DFT results

- the gas-phase protolysis InH2(CH3) + H2 → InH3 + CH4: ωB97X-D3(BJ) r(In–C) of the reacting bond in the first reactant 2.14 Å, In–C Mayer bond order in the first reactant (reacting bond) 1.02, Hirshfeld stockholder charge of the first reactant's indium atom 0.50 e, H-H bond length (reacting bond, second reactant) 0.76 Å, second-reactant H–H Mayer bond order for the bond that reacts 1.00